1. Al5BN5P [Cm]: DFT-r2SCAN mass density 3.128 g cm⁻³, average nearest-neighbour interatomic distance 1.824 Å, lattice parameter a 16.67 Å, lattice constant b 3.169 Å, cell parameter along the c axis 4.962 Å, β (conventional cell) 91.80 degrees
2. Cd2NiReZn4 [P4/mmm]: DFT-r2SCAN average DOS within approximately ±0.2 eV of the Fermi level 0.379 states/eV per atom
3. CaCl2HgO2Pb [Cm]: DFT-r2SCAN Θ_D (elastic) 205.3 K
4. AlCuHgTe3 [Cm]: r²SCAN+SOC calculated lowest direct bandgap 0.441 eV
5. CoMn7 [I4/mmm]: PBEsol+DMFT maximum long-time d-shell magnetic moment in the paramagnetic phase 0.806 μB, largest instantaneous d-electron local moment 2.185 μB, quasi-particle mass in units of the bare band mass 1.855
6. BaLaSrTe4Zn [P2/m]: HISS calculated electronic band gap 0.00 eV
7. Ni5LiP [P4/mmm], +3% uniaxial strain along [110]: r²SCAN+rVV10 net magnetic moment μ 0.17 μB/atom
8. C2Cu2N2SeTe [P3m1]: PBEsol+D3(BJ) electron band mass 0.41 m0
9. AlBa6PSb [P-6]: DFT-PBEsol V/N 37.8 Å³ per atom
10. MgZrZn [P4/nmm]: DFT-PBEsol V/N 19.1 Å³ per atom
11. Ba2Mn2O5 [P4/mmm]: r²SCAN-L (remark: not the ground state) net magnetic moment μ 0.87 μB/atom
12. AsInKLi [R3m]: MACE-MPA-0 (machine-learned potential) E_form -0.41 eV per atom
13. In2MoWN6 [R3]: DFT-PBEsol elastic tensor component C13 106.5 GPa, elastic tensor component C33 220.3 GPa, elastic tensor component C44 50.25 GPa, 50th-percentile optical transition energy 3.532 eV, isotropic Poisson ratio (VRH) 0.329, speed of sound (longitudinal, polycrystalline) 5.693 km/s
14. BiCu2ScSe4 [I-42m]: PBE0 calculated lowest direct bandgap 2.550 eV, 50th-percentile optical transition energy 4.735 eV
15. Hf3Se7SnTe [P3m1]: r²SCAN+rVV10 average DOS within approximately ±0.4 eV of the Fermi level 0.141 states/eV per atom
16. B2Np [P6/mmm]: DFT-PBEsol K_0 200 GPa
17. CdMg6SiZn4 [Cmmm]: vdW-DF-cx (remark: doubtful) average DOS within approximately ±0.4 eV of the Fermi level 0.313 states/eV per atom
18. Ca2CrO4 [I4/mmm]: DFT (LDA) average DOS within approximately ±0.2 eV of the Fermi level 0.331 states/eV per atom, spin polarization near the Fermi level 85.05 %, maximum local spin moment 1.585 μB
19. MnBi2AlO6 [R3]: DFT-PBEsol mass density 8.545 g cm⁻³, average nearest-neighbour interatomic distance 2.003 Å, lattice parameter a 5.456 Å, cell parameter along the c axis 13.48 Å, average of the 6 shortest interatomic distances from the Mn site 2.008 Å
20. Cu5Ge [R32], +1.5% axial strain along [11-20] at fixed cross-section: DFT-r2SCAN average DOS within approximately ±0.2 eV of the Fermi level 0.280 states/eV per atom, energy relative to the unstrained structure 1.794 meV/atom, uniaxial stress (tension positive) 3.063 GPa
21. Cl3CoLi [Cmc21], ferromagnetically ordered: rev-vdW-DF2 V/N 21.1 Å³ per atom
22. Cd5Hg2Se7 [R3m]: Stillinger-Weber (force field) V/N 27.8 Å³ per atom
23. Pb3Ge5Se2Te6 [Cm], +0.5% uniaxial strain along [100]: LAK (remark: doubtful) m_h* (harmonic average over directions) 0.296 m0
24. Al4CeIrSn2 [P4/mmm]: mBEEF spin polarization near the Fermi level 54.63 %, maximum local spin moment 1.093 μB
25. C4O2Se4 [P21/c]: MACE-MPA-0+D3(BJ) (machine-learned potential) (remark: doubtful: it relaxed to a cell whose proportions differ from the given one's by over 8%) K_0 17 GPa
26. BrC6Cl2N3O6 [C2], at p = 1.5 GPa: DFT (LDA) calculated lowest direct bandgap 2.394 eV
27. AuGaSe2 [Ibam]: r²SCAN+D3(BJ) calculated electronic band gap 0.94 eV
28. CN2Nb2Ta [P-3m1]: DFT-PBEsol average DOS within approximately ±0.2 eV of the Fermi level 0.421 states/eV per atom
29. URuGa5 [P4/mmm]: DFT-PBEsol (remark: not the ground state) V/N 17.5 Å³ per atom
30. Ni2AgCu5 [C2/m], -2% biaxial strain in the (010) plane: DFT-PBEsol net magnetic moment μ 0.03 μB/atom
31. Co3Fe5NiPd [Cm], -0.75% uniaxial strain parallel to [010]: DFT-PBEsol average DOS within approximately ±0.2 eV of the Fermi level 0.826 states/eV per atom, spin polarization near the Fermi level -62.83 %, maximum local spin moment 2.762 μB, energy relative to the unstrained structure 0.395 meV/atom, uniaxial stress (tension positive) -1.263 GPa
32. Sc2Se3 [Fddd]: HSE12s calculated lowest direct bandgap 1.586 eV [experiment: band gap 2.13 eV]